compound  method  result
CH3CCHCCH2 on Al/Sc-terminated Al3Sc(111)  rev-vdW-DF2  d_min(C–Sc), adsorbate C to surface Sc 2.37 Å; d_min(C–Al), adsorbate C to surface Al 2.02 Å; d_min(H–Sc), adsorbate H to surface Sc 2.15 Å; d_max(C-C) within the adsorbate 1.53 Å
SiI2OC(CH3)(CHC(CH3)(O)) adsorbed on Sc/Si-terminated ScSi(010) (axes c < a < b)  rev-vdW-DF2  d_min(C–Sc), adsorbate C to surface Sc 2.33 Å; d_min(O–Sc), adsorbate O to surface Sc 2.02 Å; d_min(I–Sc), adsorbate I to surface Sc 2.96 Å; d_max(C-C) within the adsorbate 1.51 Å; longest C–O bond in the adsorbed species 1.48 Å; length of the O–Si bond in the adsorbed state 1.71 Å